MgIn2HfO6 (R3) (-4.5% uniaxial strain along [11-20], other dimensions held) was studied in SevenNet-l3i5 (machine-learned potential), where its strain energy per atom equals 21.36 meV/atom and its applied uniaxial stress (σ > 0 for tension) equals -12.45 GPa. RhWZr₂ (P4/mmm, No. 123) was studied in vdW-DF-cx, where its V/N equals 17.8 Å3/atom. Within AM05, BeSiSb₂ (I4̄2d, No. 122) is found to have a ΔEf of 0.11 eV atom⁻¹. Within DFT (PBEsol), AlGaB₂N₄ (R3m, No. 160) is found to have a mh* (harmonic average over directions) of 0.633 mₑ, an isotropic shear modulus μ (Hill approximation) of 135.4 GPa, a Hill-averaged Young's modulus of 344.5 GPa, an elastic stiffness c11 of 414.8 GPa and an elastic stiffness c12 of 175.0 GPa. Within DFT (r2SCAN), Sc₂Ag₂S₃Se (C2, No. 5) is found to have a lowest q = 0 optical phonon frequency ν_opt (minus sign if imaginary) of 25.17 1/cm, a one-third of the trace of the high-frequency dielectric tensor of 6.046 and a n_avg (long-wavelength limit, mean over directions) of 2.459. GaMn₂W (Fm3̄m, No. 225) was studied in DFT (r2SCAN), where its magnetization M equals 1.32 μB/atom. RuTa₅ (C2/m, No. 12) (uniaxially strained by +3% along [010]) was studied in r2SCAN+D3(BJ)+SOC, where its DOS near EF (about ±0.2 eV) equals 0.651 states/eV per atom, its strain energy per atom equals 10.09 meV/atom and its applied uniaxial stress (σ > 0 for tension) equals 6.487 GPa. GaInPoSe₂ (Cc, No. 9) was studied in DFT (r2SCAN), where its theoretical min. direct gap equals 1.570 eV. Within r2SCAN+SOC, NbZrHfN₃ (P6̄m2, No. 187) is found to have a ΔEf of -1.65 eV atom⁻¹. Within DFT (r2SCAN), InSc₂S (R3̄m, No. 166) is found to have a DOS near EF (about ±0.2 eV) of 0.478 states/eV per atom, a mean Fermi velocity ⟨vF⟩ of 4.386 10⁵ m/s, a polarization-averaged intraband plasma energy of 3.780 eV, a basal-plane Drude plasma energy ħω_p of 4.075 eV, an unscreened plasma frequency along c of 3.106 eV and a ρ × λ (directional average) of 17.30 10⁻¹⁶ Ω m². Within HISS, BiYMn₂O₆ (R3, No. 146) is found to have a CBM effective mass of 1.07 mₑ. Within GAM, SnCuY₂ (P4/mmm, No. 123) (remark: doubtful: it relaxed to a cell whose proportions differ from the given one's by over 8%) is found to have a DOS near EF (about ±0.2 eV) of 0.806 states/eV per atom, a mean Fermi velocity ⟨vF⟩ of 3.155 10⁵ m/s, a polarization-averaged intraband plasma energy of 3.408 eV, a basal-plane Drude plasma energy ħω_p of 3.533 eV, an unscreened plasma frequency along c of 3.144 eV and a ρ × λ (directional average) of 17.52 10⁻¹⁶ Ω m².